Computed values

When zirconium-site tungsten (W(Zr)) in C15 ZrCo2 (1 in 8) is calculated with optB88-vdW, the electronic density of states near the Fermi level (within about 0.4 eV) is 1.331 states/eV per atom.
We ran r2SCAN on a neutral vacant sulfur site (Va(S)) (site 2 of 4) in monoclinic TiMoS2Se2 [Pm, No. 6] (24-atom cell) and found that its electronic density of states near the Fermi level (within about 0.4 eV) is 0.341 states/eV per atom.
We ran r2SCAN on a neutral vacant iron site (Va(Fe)) (site 1 of 4) in orthorhombic Fe4Co3PtNi2 intermetallic [Amm2, No. 38] (50-atom cell) and found that its electronic density of states near the Fermi level (within about 0.4 eV) is 0.760 states/eV per atom, its spin polarisation near the Fermi level is -64.38 %, its net μ_spin per cell is 88.68 μB and its maximum spin magnetic moment on a single atom is 2.982 μB.
When neutral antisite germanium on the molybdenum sublattice (Ge(Mo)) (next to 10 Si) in tetragonal W2Mo2GeSi7 [P4mm, No. 99] (48-atom cell) is calculated with r2SCAN, the electronic density of states near the Fermi level (within about 0.4 eV) is 0.190 states/eV per atom.
When Zr substituting for Hf (7-fold site) in Hf5AgSn3 [P63/mcm] (1 in 20) is calculated with LDA, the electronic density of states near the Fermi level (within about 0.4 eV) is 0.713 states/eV per atom.
We ran r2SCAN+rVV10 on a neutral vacant bismuth site (Va(Bi)) in trigonal Ba3ScBi2O9 (barium scandium bismuth oxide) [P-3m1, No. 164] (30-atom cell) and found that its electronic density of states near the Fermi level (within about 0.4 eV) is 0.658 states/eV per atom.
When a neutral vacant cobalt site (Va(Co)) (site 4 of 4) in trigonal Ta2NbWCo8 intermetallic [P3m1, No. 156] (36-atom cell) is calculated with r2SCAN, the electronic density of states near the Fermi level (within about 0.4 eV) is 1.096 states/eV per atom, the spin polarisation near the Fermi level is -21.35 %, the net μ_spin per cell is 41.8 μB and the maximum spin magnetic moment on a single atom is 1.832 μB.
When hafnium-site tantalum (Ta(Hf)) (site 1 of 2) in monoclinic Hf2TiNbSi8 (hafnium titanium niobium silicide) [Pm, No. 6] (1 in 4) is calculated with r2SCAN, the electronic density of states near the Fermi level (within about 0.4 eV) is 0.357 states/eV per atom.